DFT results

optB88-vdW gives LuAlBr₄Cl₂ (C2) (remark: doubtful) a directionally averaged hole effective mass (harmonic mean) of 1.631 m_0.
PBEsol+D3 gives Cd₂SnSiP₄ (I4̄) a directionally averaged hole effective mass (harmonic mean) of 0.287 m_0.
DFT-HSE06 predicts that SrPdF₆ (Fm3̄m) (remark: doubtful) has a directionally averaged hole effective mass (harmonic mean) of 5.591 m_0.
DFT (LDA) predicts that Rb2Sb2SSe3 (P1) has a directionally averaged hole effective mass (harmonic mean) of 1.386 m_0.
rMS-RPBEl gives Sr₂AuP (R3̄m) (remark: doubtful) a directionally averaged hole effective mass (harmonic mean) of 0.728 m_0.
DFT-r2SCAN predicts that BeZnGe2As4 (I-4) has a directionally averaged hole effective mass (harmonic mean) of 0.164 m_0.
LDA (VWN) predicts that Sc2Se2Te (R-3m) has a directionally averaged hole effective mass (harmonic mean) of 0.251 m_0.
r2SCAN+D3(BJ) predicts that Ba₃As₂P (P6̄2m) has a directionally averaged hole effective mass (harmonic mean) of 0.757 m_0.
SCAN+rVV10 gives Cs3RbN6Cl2 (P4) (remark: doubtful) a directionally averaged hole effective mass (harmonic mean) of 2.532 m_0.
DFT-PBEsol predicts that Ba₂Ag₂O₃ (C2/m) (remark: doubtful) has a directionally averaged hole effective mass (harmonic mean) of 1.763 m_0.
M11-L gives Cs₂PdH₆ (Fm3̄m) a directionally averaged hole effective mass (harmonic mean) of 2.318 m_0.
DFT-PBEsol predicts that CsCa₄P₂As (P4/mmm) has a directionally averaged hole effective mass (harmonic mean) of 0.483 m_0, a stiffness matrix element C11 of 56.29 GPa, a stiffness matrix element C12 of 13.41 GPa, a stiffness matrix element C13 of 4.39 GPa and a stiffness matrix element C33 of 23.78 GPa.
HSE06+D3(BJ) gives Hf4N4AtBr3 (Fmm2) a directionally averaged hole effective mass (harmonic mean) of 0.460 m_0, a VRH shear modulus G of 33.31 GPa, a Hill-averaged Young's modulus of 81.23 GPa, a highest zone-center phonon frequency of the computed cell of 813.1 cm⁻¹, an alloy formation enthalpy from the Pmmn parent compounds HfNAt and HfNBr of 0.969 meV per atom and a Poisson's ratio (Voigt–Reuss–Hill average) of 0.219.
DFT-r2SCAN gives Li₂InAsS₄ (I4̄2m) a directionally averaged hole effective mass (harmonic mean) of 0.622 m_0.
DFT-PBEsol gives double half-Heusler Ti₂Ni₂InSb (remark: doubtful) a directionally averaged hole effective mass (harmonic mean) of 0.949 m_0.
DFT-PBEsol gives Cd3SbBr2Cl (Pm) a directionally averaged hole effective mass (harmonic mean) of 0.183 m_0, a VRH shear modulus G of 5.60 GPa, a Hill-averaged Young's modulus of 14.87 GPa, a highest zone-center phonon frequency of the computed cell of 238.0 cm⁻¹, an alloy formation enthalpy from the Pm parent compounds Cd₃SbBr₃ and Cd₃SbCl₃ of -1.780 meV per atom and a Poisson's ratio (Voigt–Reuss–Hill average) of 0.328.
rVV10 predicts that LuBi₃O₄Br₄ (I4mm) has a directionally averaged hole effective mass (harmonic mean) of 1.285 m_0, a VRH shear modulus G of 23.55 GPa, a Hill-averaged Young's modulus of 59.48 GPa, a highest zone-center phonon frequency of the computed cell of 520.0 cm⁻¹, an alloy formation enthalpy from the P4/nmm parent compounds LuOBr and BiOBr of 13.03 meV per atom and a Poisson's ratio (Voigt–Reuss–Hill average) of 0.263.
DFT-r2SCAN predicts that BeMg₃SeTe₃ (P3m1) has a directionally averaged hole effective mass (harmonic mean) of 0.500 m_0.
r2SCAN+D3(BJ) gives Na₂Li₂Cl₃Br (P4/mmm) a directionally averaged hole effective mass (harmonic mean) of 1.207 m_0 and a highest zone-center phonon frequency of the computed cell of 248.1 cm⁻¹.
HSE06+D3(BJ) gives In3Ga3S3Te2Se (P31m) a directionally averaged hole effective mass (harmonic mean) of 0.362 m_0 and an alloy formation enthalpy from the P3m1 parent compounds InGaSSe and InGaSTe of -0.627 meV per atom.
DFT-r2SCAN predicts that FrK₂TaO₄ (I4̄2m) has a directionally averaged hole effective mass (harmonic mean) of 2.785 m_0.
EV93 gives YAgS2 (C2) a directionally averaged hole effective mass (harmonic mean) of 0.683 m_0.
DFT-r2SCAN gives Sr₃Al₂MoO₉ (P3̄m1) a directionally averaged hole effective mass (harmonic mean) of 1.129 m_0.
DFT-r2SCAN predicts that Ag₂ZnSiTe₄ (I4̄) has a directionally averaged hole effective mass (harmonic mean) of 0.240 m_0 and a highest zone-center phonon frequency of the computed cell of 333.5 cm⁻¹.